Calculated properties

crystal, space group, system, theory, result
MgZn2O3, C2, "(100) surface, 14.5 Å film", GGA-PBE, ionization energy 5.57 eV
orthorhombic Sn3ZnO4, No. 25, -, r²SCAN+D3(BJ), mean electron effective mass 0.47 m_e
CoNi3Si8, C2/m, "neutral Ni vacancy (site 1 of 2), 36-atom cell", PW91, density of states within about 0.4 eV of the Fermi level 0.269 states/eV per atom
tetragonal Si2CGe, No. 115, "As_Ge, 1 in 8", DFT-LDA, density of states within about 0.4 eV of the Fermi level 0.135 states/eV per atom